At the DFT-PBE level, HfNbN2 (space group C2/m, monoclinic) shows a density of states within about 0.2 eV of the Fermi energy of 0.344 states/eV per atom. At the DFT-PBE level, Sn2SbNbO6 (space group Pmm2, orthorhombic) (using the Pb2SbNbO6 cell parameters) shows a density of states within about 0.2 eV of the Fermi energy of 0.229 states/eV per atom. At the DFT (r2SCAN) level, hcp Y (space group P63/mmc, hexagonal) (-1.5% [11-20] uniaxial strain) shows a density of states within about 0.2 eV of the Fermi energy of 1.891 states/eV per atom, an average electron speed at the Fermi level of 2.746 10⁵ m/s, a total energy per atom referenced to zero strain of 1.669 meV atom⁻¹ and a uniaxial normal stress (compression negative) of -0.991 GPa. At the rSCAN level, Ti2NbTaSi4 (space group Pmmm, orthorhombic) (+1.6% (010) biaxial strain, out-of-plane dimension fixed) shows a density of states within about 0.2 eV of the Fermi energy of 0.483 states/eV per atom. According to DFT-PBE, Mn2Fe4CdGe (space group R-3m, rhombohedral) has a density of states within about 0.2 eV of the Fermi energy of 1.409 states/eV per atom, a spin polarization P close to the Fermi level of -7.43 % and a largest on-site spin moment of 1.996 Bohr magnetons. At the PBE+D3(BJ) level, K2AuInI6 (space group P4/mmm, tetragonal) (under 2 GPa pressure) (remark: doubtful) shows a density of states within about 0.2 eV of the Fermi energy of 0.106 states/eV per atom. According to DFT-PBE, WVSeTe3 (space group P3m1, trigonal) has a density of states within about 0.2 eV of the Fermi energy of 0.273 states/eV per atom, a spin polarization P close to the Fermi level of -39.89 % and a largest on-site spin moment of 1.140 Bohr magnetons. According to DFT-PBE, YZrS2 (space group R-3m) (at 9 GPa) has a density of states within about 0.2 eV of the Fermi energy of 0.440 states/eV per atom and an average electron speed at the Fermi level of 7.749 10⁵ m/s. According to DFT-PBE, Fe2GeSi (space group P21, monoclinic) has a density of states within about 0.2 eV of the Fermi energy of 0.853 states/eV per atom, a spin polarization P close to the Fermi level of -63.90 % and a largest on-site spin moment of 1.097 Bohr magnetons. According to DFT-PBEsol, ZrSi3C2Ge2 (space group R3m, rhombohedral) (under 5 GPa pressure) (remark: doubtful) has a density of states within about 0.2 eV of the Fermi energy of 0.369 states/eV per atom. At the DFT-PBEsol level, CeGa3B3 (space group R3m, rhombohedral) shows a density of states within about 0.2 eV of the Fermi energy of 1.110 states/eV per atom, a spin polarization P close to the Fermi level of 79.51 % and a largest on-site spin moment of 1.016 Bohr magnetons. According to DFT (r2SCAN), Ru2Co (space group P63/mmc, hexagonal) has a density of states within about 0.2 eV of the Fermi energy of 0.883 states/eV per atom, a spin polarization P close to the Fermi level of -8.65 % and a largest on-site spin moment of 1.632 Bohr magnetons. At the DFT-PBE level, Cu3CSe (space group Pmmm) (+0.5% uniaxial strain along [100]) shows a density of states within about 0.2 eV of the Fermi energy of 0.777 states/eV per atom, a total energy per atom referenced to zero strain of 0.105 meV atom⁻¹ and a uniaxial normal stress (compression negative) of 0.411 GPa. At the r²SCAN+SOC level, NiAs-type SnCu (-4.5% [0001] uniaxial strain) shows a density of states within about 0.2 eV of the Fermi energy of 0.302 states/eV per atom, an average electron speed at the Fermi level of 12.03 10⁵ m/s and a uniaxial normal stress (compression negative) of -8.098 GPa. At the DFT-PBEsol level, BaCaCr2O6 (space group P4/mmm) (spins ferromagnetic) shows a density of states within about 0.2 eV of the Fermi energy of 0.704 states/eV per atom, a spin polarization P close to the Fermi level of 86.47 % and a largest on-site spin moment of 1.480 Bohr magnetons. At the PBE+rVV10L level, Ge2SbGaTe5 (space group P3m1) (-2% biaxial strain in the (0001) plane) shows a density of states within about 0.2 eV of the Fermi energy of 0.331 states/eV per atom, a total energy per atom referenced to zero strain of 5.202 meV atom⁻¹ and an average of the two in-plane principal stresses (tension taken as positive) of -1.499 GPa. At the DFT-PBEsol level, Rb2WCl6 (space group Fm-3m, cubic) (using the Rb2WBr6 cell parameters) shows a density of states within about 0.2 eV of the Fermi energy of 1.367 states/eV per atom, a Hill-averaged shear modulus GH of 3.25 GPa, an E_Hill of 7.44 GPa, a second-order elastic constant C11 of 7.96 GPa, a second-order elastic constant C12 of 1.25 GPa and a second-order elastic constant C44 of 3.18 GPa. At the DFT-PBEsol level, Ag2In (space group P63/mmc) (at 6 GPa) shows a density of states within about 0.2 eV of the Fermi energy of 0.225 states/eV per atom. According to DFT (r2SCAN), Zr2NbN3 (space group P-3m1, trigonal) has a density of states within about 0.2 eV of the Fermi energy of 0.345 states/eV per atom. At the RPBE+D3 level, KLaSi4 (space group Pmmm, orthorhombic) (ε_biax = +1% in the (100) plane) shows a density of states within about 0.2 eV of the Fermi energy of 0.442 states/eV per atom. According to DFT-PBE, Lu2GaP3 (space group P-6m2, hexagonal) (remark: doubtful) has a density of states within about 0.2 eV of the Fermi energy of 0.236 states/eV per atom. At the rev-vdW-DF2 level, a sheet of Re2VS4Se2 (+1% biaxial strain in its plane) shows a density of states within about 0.2 eV of the Fermi energy of 0.352 states/eV per atom, a total energy per atom referenced to zero strain of 2.185 meV atom⁻¹ and an avg. in-plane σ2D (tension > 0) of 1.300 N/m. According to DFT-PBEsol, a two-dimensional (2D) nanosheet of LuLaTe6 (remark: doubtful) has a density of states within about 0.2 eV of the Fermi energy of 0.264 states/eV per atom. At the DFT (LDA) level, TlSbTe2 (space group P4/mmm, tetragonal) shows a density of states within about 0.2 eV of the Fermi energy of 0.580 states/eV per atom and an average electron speed at the Fermi level of 7.523 10⁵ m/s.